Calculated properties

monoclinic Zn4MnSe5 in Cm, #8, In_Zn (site 1 of 4), substituted fraction x = 1/12 / PBE (remark: doubtful: the moment doesn't fit the electron count, so bands are partly filled on this k-mesh) / net magnetic moment of the simulation cell (spin only): 14.12 μB / largest on-site spin moment: 4.143 μB
rhombohedral ZnMgO2 in R3m, #160, neutral V_Zn, cell size N_atoms = 28 / PBEsol / net magnetic moment of the simulation cell (spin only): 2 μB / largest on-site spin moment: 0.259 μB
β-SiC, Ga_Si, substituted fraction x = 1/16 / PBEsol (remark: doubtful) / net magnetic moment of the simulation cell (spin only): 0.219 μB / largest on-site spin moment: 0.015 μB
fluorite-type SrCl2 in Fm-3m, #225, Se_Cl, doped with 25% selenium / r2SCAN / net magnetic moment of the simulation cell (spin only): 1 μB / largest on-site spin moment: 0.474 μB
tetragonal ZnCdMg2S4 in I-42m, #121, Mn_Zn, +1.2% biaxial strain in the (001) plane, 1/4 doping / LDA / net magnetic moment of the simulation cell (spin only): 5 μB / largest on-site spin moment: 4.302 μB
hexagonal MoWS2Te2 in P-6m2, #187, P_S, biaxially strained by -1.6% in the ordered crystal's own (0001) plane, 1 out of 8 / r2SCAN+rVV10 (remark: doubtful) / net magnetic moment of the simulation cell (spin only): 0.092 μB / largest on-site spin moment: 0.011 μB
Zn3TeO6 in R3, Fe substituting for Zn (site 1 of 3), 8.33% Fe / r2SCAN / net magnetic moment of the simulation cell (spin only): 4.074 μB / largest on-site spin moment: 3.522 μB
MgZn3S4 in Pmm2, P substituting for S (next to 2 Mg and 2 Zn), under +3% of biaxial strain in the (001) plane, 12.5% P / RPBE (remark: doubtful) / net magnetic moment of the simulation cell (spin only): 0.958 μB
trigonal SnTiS4 in P3m1, #156, In_Sn, substituted fraction x = 1/4 / PBE0 (remark: doubtful) / net magnetic moment of the simulation cell (spin only): 0.500 μB / largest on-site spin moment: 0.059 μB
In3Al3PAs5 in P3m1, neutral In vacancy (site 1 of 3), 36-atom cell / PBEsol (remark: doubtful: the moment doesn't fit the electron count, so bands are partly filled on this k-mesh) / net magnetic moment of the simulation cell (spin only): 2.176 μB / largest on-site spin moment: 0.276 μB
trigonal Mg2CaAs2 in P-3m1, #164, Sn_As, substituted fraction x = 1/12 / PBEsol (remark: doubtful) / net magnetic moment of the simulation cell (spin only): 0.153 μB / largest on-site spin moment: 0.028 μB
hexagonal Mo3WSe8 in P-6m2, #187, Nb_Mo (site 1 of 2), substituted fraction x = 1/9 / PBE0 (remark: doubtful) / net magnetic moment of the simulation cell (spin only): 0.500 μB / largest on-site spin moment: 0.174 μB
fluorite ThO2, F_O, substituted fraction x = 1/16 / PBEsol / net magnetic moment of the simulation cell (spin only): 1 μB / largest on-site spin moment: 0.041 μB
MoSSe, Bi substituting for Mo (next to 4 S and 2 Se) in a sheet, 8.33% Bi / r2SCAN / net magnetic moment of the simulation cell (spin only): 1 μB / largest on-site spin moment: 0.364 μB
trigonal TiSiC2 in P3m1, #156, Bi_Si (site 1 of 3), doped with 16.7% bismuth / revPBE (remark: doubtful: the moment doesn't fit the electron count, so bands are partly filled on this k-mesh) / net magnetic moment of the simulation cell (spin only): 0.757 μB / largest on-site spin moment: 0.241 μB
pseudocubic In2CdSe4, neutral V_Cd, cell size N_atoms = 28 / r2SCAN / net magnetic moment of the simulation cell (spin only): 2 μB / largest on-site spin moment: 0.299 μB
monoclinic VTa3O10 in Pm, #6, N_O (site 10 of 10), doped with 10% nitrogen / RPBE / net magnetic moment of the simulation cell (spin only): 1 μB / largest on-site spin moment: 0.322 μB
ScInAlN3 in P3m1, neutral Al vacancy, 24-atom cell / r2SCAN (remark: doubtful: the moment doesn't fit the electron count, so bands are partly filled on this k-mesh) / net magnetic moment of the simulation cell (spin only): 2.417 μB / largest on-site spin moment: 0.413 μB
YGaO3 in R32, neutral Ga vacancy, 40-atom cell / PBEsol / net magnetic moment of the simulation cell (spin only): 3 μB / largest on-site spin moment: 0.186 μB
rhombohedral ZnCdO2 in R3m, #160, neutral V_Zn, cell size N_atoms = 28 / PBE+D3 (remark: doubtful: the moment doesn't fit the electron count, so bands are partly filled on this k-mesh) / net magnetic moment of the simulation cell (spin only): 1.516 μB / largest on-site spin moment: 0.176 μB
B1 MgO, As_O, substituted fraction x = 1/16 / PBE / net magnetic moment of the simulation cell (spin only): 1 μB / largest on-site spin moment: 0.777 μB
tetragonal SnHf2SiO8 in I-4m2, #119, neutral V_Hf (4-fold site), cell size N_atoms = 24 / r2SCAN / net magnetic moment of the simulation cell (spin only): 4 μB / largest on-site spin moment: 0.483 μB
YAP (AlYO3), neutral V_Al, cell size N_atoms = 40 / r2SCAN / net magnetic moment of the simulation cell (spin only): 3 μB / largest on-site spin moment: 0.457 μB
monoclinic GaInN2 in Cm, #8, C_N (site 6 of 6), substituted fraction x = 1/18 / PW91 / net magnetic moment of the simulation cell (spin only): 0.926 μB / largest on-site spin moment: 0.228 μB
tetragonal IrK4O4 in I4/m, #87, neutral V_Ir, cell size N_atoms = 36 / PBEsol (remark: doubtful: the moment doesn't fit the electron count, so bands are partly filled on this k-mesh) / net magnetic moment of the simulation cell (spin only): 7.536 μB / largest on-site spin moment: 0.685 μB
h-WO3 in P6/mmm, #191, neutral V_O (site 1 of 2), cell size N_atoms = 24 / PBE (remark: doubtful: the moment doesn't fit the electron count, so bands are partly filled on this k-mesh) / net magnetic moment of the simulation cell (spin only): 0.673 μB / largest on-site spin moment: 0.176 μB
orthorhombic NbTaO5 in Pmm2, #25, neutral V_O (site 2 of 7), cell size N_atoms = 28 / PBEsol / net magnetic moment of the simulation cell (spin only): 0.000 μB / largest on-site spin moment: 0.000 μB
monoclinic Al2GaInO6 in Cm, #8, neutral V_Al (6-fold site), cell size N_atoms = 30 / PBE / net magnetic moment of the simulation cell (spin only): 3 μB / largest on-site spin moment: 0.534 μB
InGaAlN3 in P3m1, Pb substituting for Al (site 1 of 2), 1 in 6 / PBE+D3(BJ) (remark: doubtful) / net magnetic moment of the simulation cell (spin only): 0.000 μB / largest on-site spin moment: 0.000 μB
rhombohedral Al4GaPAs4 in R3m, #160, neutral V_As (site 3 of 4), cell size N_atoms = 40 / PBE (remark: doubtful: the moment doesn't fit the electron count, so bands are partly filled on this k-mesh) / net magnetic moment of the simulation cell (spin only): 0.778 μB / largest on-site spin moment: 0.054 μB
rhombohedral Ti2SrBaO6 in R3m, #160, neutral V_Ti (site 2 of 2), cell size N_atoms = 30 / optB88-vdW / net magnetic moment of the simulation cell (spin only): 4 μB / largest on-site spin moment: 0.802 μB
rhombohedral Pt3PO4F3 in R3, #146, N_O (4-fold site), doped with 12.5% nitrogen / RPBE / net magnetic moment of the simulation cell (spin only): 1 μB / largest on-site spin moment: 0.148 μB